Computed values

DFT-r2SCAN predicts that interstitial Ru in ZrSiO4 in I41/amd (remark: the spin is unsure; a lower state may be missing) has a number of unpaired spins in charge state +5 of 3, a number of unpaired spins in charge state +4 of 2, a number of unpaired spins in charge state +3 of 1, a number of unpaired spins in charge state +2 of 0.0, a number of unpaired spins in charge state +1 of 1 and a number of unpaired spins in charge state 0 of 0.0. r²SCAN+rVV10 predicts that a Sn-on-Se substitution in rhombohedral Bi₂Se₃ in R3̄m (on the 6c site with 3 Bi neighbours at a mean 2.85 Å) (remark: a lower state may be missing) has a number of unpaired spins in charge state +2 of 0.0.